With r²SCAN, we obtain for an In atom (bonded to 6 O; 3.04 Å from the defect) at an O vacancy holding two H (charge 0; as two H on metals; the missing O was bonded to 1 In, 1 Ga and 2 Zn; nearest metals Ga at 1.9 Å, Zn at 2.1 Å, Zn at 3.1 Å, In at 3.3 Å and In at 3.4 Å) in a-InGaZnO₄ (cooling rate 270 K/ps) (remark: not checked against measurements; a learned potential made the glass; includes a lasting rearrangement of the glass; with the core hole its sign may differ) an initial-state In 1s core-level shift (CLS) from the mean In binding energy in the defect-free film of -0.07 eV and an initial-state In 1s core-level binding energy shift relative to the same atom in the defect-free structure of -0.09 eV.

Calculations on an In atom (bonded to 6 O; 3.84 Å from the defect) at an O vacancy holding one H (charge -1; as H on metal; the missing O was bonded to 1 In, 2 Ga and 1 Zn; nearest metals Ga at 1.8 Å, In at 2.0 Å, In at 2.2 Å, Zn at 2.5 Å and In at 3.2 Å) in a-InGaZnO (In:Ga:Zn = 1:2:1) with r²SCAN (remark: not checked against measurements; a learned potential made the glass; the structure isn't a minimum in HSE06; metals trap two of the electrons, and in HSE06 such forms are almost never as stable as charge +1; without the cell's charged background, about 0.2 eV higher per unit of positive charge; with the core hole its sign may differ) yield an initial-state In 1s core-level shift (CLS) from the mean In binding energy in the defect-free film of -0.44 eV and an initial-state In 1s core-level binding energy shift relative to the same atom in the defect-free structure of 0.02 eV.

With r²SCAN, we obtain for an In atom (bonded to 5 O; to 6 O without the defect; 2.47 Å from the defect) at an O vacancy (charge +2; the missing O was bonded to 2 In and 1 Zn; nearest metals Zn at 2.0 Å, In at 2.4 Å, In at 2.5 Å, In at 3.4 Å and In at 3.5 Å) in a-InGaZnO (In:Ga:Zn = 5:1:3) (remark: not checked against measurements; a learned potential made the glass; without the cell's charged background, about 0.2 eV higher per unit of positive charge; with the core hole its sign may differ) an initial-state In 1s core-level shift (CLS) from the mean In binding energy in the defect-free film of -0.10 eV and an initial-state In 1s core-level binding energy shift relative to the same atom in the defect-free structure of 0.31 eV.

Calculations on an In atom (bonded to 5 O; 3.33 Å from the defect) at an O vacancy holding one H (charge +1; as H on metal; the missing O was bonded to 3 In; nearest metals In at 2.0 Å, In at 2.5 Å, Zn at 2.8 Å, In at 2.9 Å and In at 3.3 Å) in amorphous In-Ga-Zn oxide (In:Ga:Zn = 4:2:3) with r²SCAN (remark: not checked against measurements; a learned potential made the glass; without the cell's charged background, about 0.2 eV higher per unit of positive charge; with the core hole its sign may differ) yield an initial-state In 1s core-level shift (CLS) from the mean In binding energy in the defect-free film of 0.12 eV and an initial-state In 1s core-level binding energy shift relative to the same atom in the defect-free structure of -0.06 eV.

With r²SCAN, we obtain for an In atom (bonded to 5 O; 2.80 Å from the defect) at an O vacancy (charge 0; the missing O was bonded to 4 In; nearest metals In at 1.8 Å, In at 2.0 Å, In at 2.8 Å, In at 2.8 Å and In at 3.7 Å) in non-crystalline In-Zn oxide of metal composition In:Zn = 5:1 (remark: not checked against measurements; a learned potential made the glass; the structure isn't a minimum in HSE06; it may ionize in a larger cell; includes a lasting rearrangement of the glass; with the core hole its sign may differ) an initial-state In 1s core-level shift (CLS) from the mean In binding energy in the defect-free film of -0.05 eV and an initial-state In 1s core-level binding energy shift relative to the same atom in the defect-free structure of -0.14 eV.

With r²SCAN, we obtain for an In atom (bonded to 6 O; 2.56 Å from the defect) at interstitial H (charge +1; as a hydroxyl; nearest metals In at 2.3 Å, Zn at 2.5 Å, In at 2.6 Å, Zn at 3.0 Å and In at 3.1 Å) in a-InGaZnO (In:Ga:Zn = 2:1:3) (remark: not checked against measurements; a learned potential made the glass; without the cell's charged background, about 0.2 eV higher per unit of positive charge; with the core hole its sign may differ) an initial-state In 1s core-level shift (CLS) from the mean In binding energy in the defect-free film of -0.73 eV and an initial-state In 1s core-level binding energy shift relative to the same atom in the defect-free structure of -0.05 eV.

With r²SCAN, we obtain for an In atom (bonded to 5 O; to 6 O without the defect; 3.75 Å from the defect) at an O vacancy holding two H (charge 0; as two H on metals; the missing O was bonded to 3 In and 1 Ga; nearest metals Ga at 1.8 Å, In at 2.3 Å, In at 2.7 Å, In at 2.7 Å and In at 3.4 Å) in a-InGaZnO (In:Ga:Zn = 3:1:1) (remark: not checked against measurements; a learned potential made the glass; with the core hole its sign may differ) an initial-state In 1s core-level shift (CLS) from the mean In binding energy in the defect-free film of -0.05 eV and an initial-state In 1s core-level binding energy shift relative to the same atom in the defect-free structure of -0.27 eV.

Calculations on an In atom (bonded to 4 O; to 5 O without the defect; 2.48 Å from the defect) at an O vacancy (charge 0; the missing O was bonded to 3 In; nearest metals In at 1.8 Å, In at 1.8 Å, In at 2.5 Å, In at 3.4 Å and In at 3.7 Å) in In₂O₃ with an amorphous structure with r²SCAN (remark: not checked against measurements; a learned potential made the glass; with the core hole its sign may differ) yield an initial-state In 1s core-level shift (CLS) from the mean In binding energy in the defect-free film of 0.64 eV and an initial-state In 1s core-level binding energy shift relative to the same atom in the defect-free structure of 0.57 eV.

Calculations on an In atom (bonded to 6 O; to 7 O without the defect; 3.26 Å from the defect) at interstitial H (charge +1; as a hydroxyl; nearest metals Ga at 2.3 Å, Ga at 2.5 Å, Zn at 2.7 Å, Ga at 3.3 Å and In at 3.3 Å) in a-InGaZnO (In:Ga:Zn = 2:1:2) with r²SCAN (remark: not checked against measurements; a learned potential made the glass; includes a lasting rearrangement of the glass; without the cell's charged background, about 0.2 eV higher per unit of positive charge; with the core hole its sign may differ) yield an initial-state In 1s core-level shift (CLS) from the mean In binding energy in the defect-free film of 0.14 eV and an initial-state In 1s core-level binding energy shift relative to the same atom in the defect-free structure of 0.16 eV.

Calculations on an In atom (bonded to 6 O; 2.87 Å from the defect) at interstitial H (charge -1; as H on metal; nearest metals Zn at 1.7 Å, Zn at 1.7 Å, Zn at 1.8 Å, In at 2.9 Å and Zn at 3.3 Å) in a-InGaZnO (In:Ga:Zn = 5:1:6) with r²SCAN (remark: not checked against measurements; a learned potential made the glass; usually not the lowest form at this charge; includes a lasting rearrangement of the glass; without the cell's charged background, about 0.2 eV higher per unit of positive charge; with the core hole its sign may differ) yield an initial-state In 1s core-level shift (CLS) from the mean In binding energy in the defect-free film of -0.18 eV and an initial-state In 1s core-level binding energy shift relative to the same atom in the defect-free structure of 0.02 eV.

Calculations on an In atom (bonded to 5 O; 3.05 Å from the defect) at interstitial H (charge -1; as H on metal; nearest metals In at 1.7 Å, Zn at 2.8 Å, In at 3.1 Å, Ga at 3.2 Å and Ga at 3.2 Å) in a-InGaZnO (In:Ga:Zn = 3:2:1) with r²SCAN (remark: not checked against measurements; a learned potential made the glass; usually not the lowest form at this charge; without the cell's charged background, about 0.2 eV higher per unit of positive charge; with the core hole its sign may differ) yield an initial-state In 1s core-level shift (CLS) from the mean In binding energy in the defect-free film of 0.14 eV and an initial-state In 1s core-level binding energy shift relative to the same atom in the defect-free structure of -0.03 eV.

With r²SCAN, we obtain for an In atom (bonded to 4 O and 1 H; to 5 O without the defect; 1.94 Å from the defect) at an O vacancy holding one H (charge -1; as H on metal; the missing O was bonded to 1 In and 3 Zn; nearest metals Zn at 1.9 Å, Zn at 2.0 Å, Zn at 2.1 Å, In at 2.1 Å and Zn at 3.0 Å) in non-crystalline In-Zn oxide of metal composition In:Zn = 1:3 (remark: not checked against measurements; a learned potential made the glass; it may ionize in a larger cell; metals trap two of the electrons, and in HSE06 such forms are almost never as stable as charge +1; without the cell's charged background, about 0.2 eV higher per unit of positive charge; with the core hole its sign may differ) an initial-state In 1s core-level shift (CLS) from the mean In binding energy in the defect-free film of 0.54 eV and an initial-state In 1s core-level binding energy shift relative to the same atom in the defect-free structure of 0.44 eV.

Calculations on an In atom (bonded to 5 O; to 6 O without the defect; 2.57 Å from the defect) at an O vacancy (charge +2; the missing O was bonded to 4 In; nearest metals In at 2.4 Å, In at 2.5 Å, In at 2.6 Å, In at 3.1 Å and In at 3.2 Å) in non-crystalline In-Ga oxide of metal composition In:Ga = 3:1 with r²SCAN (remark: not checked against measurements; a learned potential made the glass; includes a lasting rearrangement of the glass; without the cell's charged background, about 0.2 eV higher per unit of positive charge; with the core hole its sign may differ) yield an initial-state In 1s core-level shift (CLS) from the mean In binding energy in the defect-free film of -0.13 eV and an initial-state In 1s core-level binding energy shift relative to the same atom in the defect-free structure of 0.08 eV.

Calculations on an In atom (neighbours O at 2.07, 2.11, 2.13, 2.19 and 2.27 Å; nearest metal In at 3.13 Å; 3.12 Å from the defect) at interstitial H (charge +1; as a hydroxyl; nearest metals In at 2.7 Å, In at 2.8 Å, In at 2.9 Å, In at 3.0 Å and In at 3.1 Å) in a-InGaZnO (In:Ga:Zn = 4:1:1) with r²SCAN (remark: not checked against measurements; a learned potential made the glass; includes a lasting rearrangement of the glass; without the cell's charged background, about 0.2 eV higher per unit of positive charge; with the core hole its sign may differ) yield an initial-state In 1s core-level shift (CLS) from the mean In binding energy in the defect-free film of -0.34 eV and an initial-state In 1s core-level binding energy shift relative to the same atom in the defect-free structure of 0.23 eV.

Calculations on an In atom (bonded to 6 O; 2.60 Å from the defect) at interstitial H (charge +1; as a hydroxyl; nearest metals In at 2.6 Å, In at 2.6 Å, Ga at 2.7 Å, In at 3.1 Å and Zn at 3.2 Å) in a-InGaZnO (In:Ga:Zn = 10:1:1) with r²SCAN (remark: not checked against measurements; a learned potential made the glass; without the cell's charged background, about 0.2 eV higher per unit of positive charge; with the core hole its sign may differ) yield an initial-state In 1s core-level shift (CLS) from the mean In binding energy in the defect-free film of 0.14 eV and an initial-state In 1s core-level binding energy shift relative to the same atom in the defect-free structure of 0.22 eV.

Calculations on an In atom (bonded to 5 O; 3.67 Å from the defect) at interstitial H (charge -1; as H on metal; nearest metals Zn at 1.5 Å, Ga at 2.1 Å, In at 2.6 Å, In at 3.2 Å and Ga at 3.5 Å) in a-InGaZnO (In:Ga:Zn = 2:1:1) with r²SCAN (remark: not checked against measurements; a learned potential made the glass; usually not the lowest form at this charge; without the cell's charged background, about 0.2 eV higher per unit of positive charge; with the core hole its sign may differ) yield an initial-state In 1s core-level shift (CLS) from the mean In binding energy in the defect-free film of 0.27 eV and an initial-state In 1s core-level binding energy shift relative to the same atom in the defect-free structure of 0.00 eV.